First-principles data

rock-salt cobalt(II) oxide (space group No. 225) was studied in MVS, where its computed band gap Eg equals 0.0 eV.
Within OFR2, MnIr₄ (space group No. 87) (remark: not the ground state) is found to have a computed band gap Eg of 0.0 eV.
The (110) surface plane of Sc₃Co₂Pd (space group No. 123) (t_film = 6.7 Å) was studied in DFT (PBEsol), where its computed band gap Eg equals 0.0 eV.
Within hybrid DFT (HSE06), the (010) surface plane of TiRh₂ (space group No. 62) (t_film = 8.2 Å) is found to have a computed band gap Eg of 0.0 eV.
Within DFT (r2SCAN), the (112̄0) surface plane of Ti₆Ta₂Mo (space group No. 147) (t_film = 15.7 Å) is found to have a computed band gap Eg of 0.0 eV.
RuIr₅Ga₄ (space group No. 123) was studied in DFT (r2SCAN), where its computed band gap Eg equals 0.0 eV.
The (001) surface plane of Ta₅NbW₆ (space group No. 71) (t_film = 20.4 Å) was studied in DFT-LDA, where its computed band gap Eg equals 0.0 eV.
Within DFT (r2SCAN), the (010) surface of Ti2Ru (space group Cmcm) (13.2 Å film) is found to have a computed band gap Eg of 0.0 eV.
The (001) surface of MgFeF4 (space group C2/c) (7.1 Å film) was studied in PBEsol+DMFT, where its computed band gap Eg equals 4.8 eV.
Within HSEsol, the (010) surface plane of CdZnO₂ (space group No. 33) (t_film = 13.7 Å) is found to have a computed band gap Eg of 1.9 eV.
Within r²SCAN+SOC, the (001) surface plane of Ir₂Si (space group No. 62) (t_film = 3.8 Å) is found to have a computed band gap Eg of 0.0 eV.
Within hybrid DFT (HSE06), Mg3Pd5AuZn3 (space group Imm2) is found to have a computed band gap Eg of 0.0 eV.